Computed values

crystal	symmetry	case	theory	remark	result
BaNb2F6	P-31m	-	LDA	-	V/N 14 A^3/atom
tetragonal ZrTi	No. 123	-	r2SCAN	-	electronic density of states near the Fermi level (within about 0.4 eV) 1.529 states/eV per atom; enthalpy of mixing ΔH_mix with respect to pure Fm-3m zirconium and Fm-3m titanium 40.69 meV per atom
tetragonal Pb4GeTe5	No. 139	-	PBEsol	-	lowest Γ-point phonon frequency excluding acoustic modes (imaginary reported as negative) -95.70 1/cm
tetragonal Cd2SnSiP4	No. 82	-	TM	doubtful: it includes the strain energy of another functional's geometry	heat of formation -0.1 eV per atom
tetragonal Zr4Hf3TiGe4	No. 121	on the lattice of Zr4TiNb3Ge4	PBEsol	-	computed energy band gap 0.0 eV
monoclinic Sr2MnCdO2Se2	No. 8	on the lattice of Sr2MnZnO2Se2	PBEsol	-	largest normal-mode wavenumber at the simulation cell's Brillouin-zone center 616.9 1/cm; largest on-site spin moment 3.497 μB
tetragonal Ba3Ga2O6	No. 139	-	rSCAN	-	CBM effective mass 0.38 m0
trigonal MgZn7O8	No. 156	-	PBEsol	without LO-TO splitting	highest optical phonon frequency at Γ 544 1/cm
Na2SrPbCl6	R3	-	HSE06	-	computed energy band gap 5.4 eV
tetragonal CaLa2Mg	No. 99	-	r2SCAN	-	in-plane ρλ product 13.93 10⁻¹⁶ Ω m²; bulk resistivity × MFP, c direction 21.48 10⁻¹⁶ Ω m²
monoclinic AgSO3	No. 11	-	PBEsol	-	CBM effective mass 1.06 m0
tetragonal Li2SrTiO4	No. 121	-	LDA+U	-	incompressibility 98 GPa
orthorhombic BaSr2CaO4	No. 65	-2.4% biaxial strain in the (001) plane	MS2	-	elastic strain energy 11.70 meV per atom; mean biaxial stress (tension positive) -4.598 GPa
orthorhombic Zr3VN2	No. 38	-	PBEsol	-	electronic density of states near the Fermi level (within about 0.2 eV) 0.547 states/eV per atom; orientationally averaged unscreened plasma frequency 3.116 eV; orientationally averaged ρλ figure of merit 17.35 10⁻¹⁶ Ω m²
cubic Li3ScPd4	No. 229	-	PBEsol	-	polycrystalline longitudinal elastic wave velocity v_l 4.576 km s⁻¹; shear sound speed (polycrystalline) 2.398 km s⁻¹; elastic Debye temperature θ_D 331.2 K
tetragonal CaPdAlSi2	No. 119	-	HSE06	without LO-TO splitting	highest optical phonon frequency at Γ 449 1/cm